First-principles data

crystal & space group & method & remark & magnetic moment [μ_B/atom] & observed \\
\hline
Ni3In & P63/mmc & DFT (PBE) & - & 0.1 & - \\
FeCo$_{2}$Cl$_{7}$ & C2/m & r2SCAN+U & the magnetic order is undecided & 0.1 & - \\
ZnCo4O8 & F-43m & DFT (r2SCAN) & - & 0.2 & - \\
WOs8Pd & Amm2 & DFT (PBE) & - & 0.0 & - \\
BiCdK & P6$_{3}$/mmc & DFT (r2SCAN) & - & 0.0 & - \\
TaKTe$_{3}$ & Cmc2$_{1}$ & r2SCAN+rVV10 & - & 0.0 & - \\
Mo$_{2}$PrSi$_{2}$C & P4/mmm & DFT (r2SCAN) & 4f moments left out & 0.0 & - \\
NaLiB$_{2}$F$_{8}$ & C2/m & r2SCAN0 & - & 0.0 & - \\
CsPt2ScTe6 & P-31m & r2SCAN+rVV10 & - & 0.0 & - \\
Mn$_{2}$WB$_{2}$ & P4/m & DFT (r2SCAN) & - & 0.8 & - \\
Nb$_{3}$LiBr$_{4}$ & P$\bar{1}$ & DFT (r2SCAN) & - & 0.0 & - \\
ZrMg & Pm$\bar{3}$m & DFT (r2SCAN) & - & 0.0 & - \\
PbCl4 & P21/c & DFT (PBE) & - & 0.0 & - \\
WMnCsBr$_{6}$ & F$\bar{4}$3m & r2SCAN+rVV10 & - & 0.0 & - \\
InIr$_{2}$Zr$_{2}$ & P4/mbm & DFT (r2SCAN) & - & 0.0 & - \\
Ba(OH)$_{2}$·H$_{2}$O & Pm & r2SCAN+rVV10 & - & 0.0 & - \\
Al$_{2}$Be$_{2}$O$_{5}$ & C2/m & hybrid DFT (HSE06) & - & 0.0 & - \\
LiAs2O3Cl & P6mm & r2SCAN+rVV10 & - & 0.0 & - \\
Ba2ThP2 & R-3m & r2SCAN+rVV10 & - & 0.0 & - \\
Cr$_{2}$Na$_{3}$H$_{9}$ & P$\bar{3}$m1 & DFT (r2SCAN) & - & 0.0 & - \\
ordered Cs$_{0.75}$Li$_{0.25}$Pb & R3m & DFT (r2SCAN) & - & 0.0 & - \\
Mn$_{3}$Ti$_{5}$N & P4/mmm & DFT (r2SCAN) & the magnetic order is undecided & 0.0 & - \\
LiGaSi2O6 & C2/c & DFT (r2SCAN) & - & 0.0 & - \\
Mo$_{3}$K$_{2}$RbAs$_{3}$ & P2$_{1}$/m & DFT (r2SCAN) & - & 0.0 & - \\
MgLi$_{2}$F$_{4}$ & P4$_{1}$22 & DFT (r2SCAN) & - & 0.0 & - \\
Cs$_{2}$Al$_{2}$O$_{9}$As$_{2}$ & P$\bar{1}$ & DFT (r2SCAN) & - & 0.0 & - \\
Sn$_{3}$Sc$_{2}$Cs$_{2}$O$_{10}$ & C2/m & DFT (r2SCAN) & - & 0.0 & - \\
Co$_{4}$UB$_{4}$ & P4$_{2}$/nmc & DFT (PBE) & - & 0.0 & - \\
Li3Ga2H8(BH4) & C2 & DFT (r2SCAN) & - & 0.0 & - \\
Cu$_{5}$Ti$_{4}$B$_{6}$ & Cmmm & DFT (PBE) & - & 0.0 & - \\
MnCrO$_{4}$ (manganese chromate) & P2$_{1}$/c & DFT (r2SCAN) & the magnetic order is undecided & 0.0 & Mn0.5Cr0.5O2 (alloy, orthorhombically distorted rutile, CaCl2 type, Pnnm): saturation moment per atom 0.107 μB \\
LuNi2B2 & C2/c & DFT (r2SCAN) & - & 0.0 & - \\